DFT results

According to HSE06 with independent particles, TlMnBr3 (space group Pnma, No. 62) (wavelength: 193) has an absorption coefficient at 193 nm on HSE06's bands of 109.78 per μm, an electronic permittivity by independent particles on HSE06's bands of 4.38 and a Abbe number on HSE06's bands of 21.4.

At the HSE06 with independent particles level, tantalum oxide nitride (space group Pmn21, No. 31) (wavelength: 193) shows an absorption coefficient at 193 nm on HSE06's bands of 105.66 per μm and an electronic permittivity by independent particles on HSE06's bands of 6.87.